Compound & Symmetry & Case & Method & Remark & Result \\
\hline
MoSi2 & I4/mmm & Mn migration by the vacancy mechanism, on Mo's site, paired with a vacancy of Mo & r2SCAN & this method missed its lab check; may not be converged with the cell's size; an upper bound; a lower path may be missing & activation energy of diffusion at a fixed vacancy concentration 6.17 eV \\
amorphous In-Ga-O with In:Ga = 1:2 & - & Ga atom (bonded to 4 O; to 5 O without the defect; 2.52 Å from the defect) at an O vacancy (charge +2; the missing O was bonded to 1 In and 2 Ga; nearest metals Ga at 2.4 Å, In at 2.5 Å, Ga at 2.5 Å, In at 3.1 Å and Ga at 3.6 Å) & LAK on r²SCAN geometries & such values missed their lab check; a learned potential made the glass; includes a lasting rearrangement of the glass; the sign means little, as η is near 1 & quadrupole coupling C_Q of ⁷¹Ga 13.9 MHz \\
aqueous [NiF(H2O)5]²⁺ & - & octahedral, doublet & ωB97M-V/SMD//B3LYP-D4 with no outer waters & - & Wiberg bond order from Ni to F 0.53; lowest Wiberg bond order from Ni to water 0.24; highest Wiberg bond order from Ni to water 0.33 \\
fivefold site of GaF$_{3}$(01$\bar{1}$2) & - & ligand transfer F* + BCl3 → Cl* + BFCl2, which hands Cl to a top Ga atom (originally bonded to 5 F), surface unit cell of 2.01 nm² & ωB97M-V//r²SCAN+rVV10 & not checked against measurements & energy of the most strongly bound state found (relative to the separated reactants) -2.06 eV \\